| compound | space group | theory | remark | energy of mixing from InTe and InN in the Fm-3m structure [meV/atom] |
|---|---|---|---|---|
| tetragonal In2TeN | No. 123 | RPA@r²SCAN | doubtful: the cell and its end members may not have kept one structure | 828.2 |
| cubic In4Te3N | No. 221 | r2SCAN meta-GGA | doubtful: the cell and its end members may not have kept one structure | 522.5 |
| cubic In4TeN3 | No. 221 | DFT-LDA | doubtful: it includes the strain energy of another functional's geometry | 792.0 |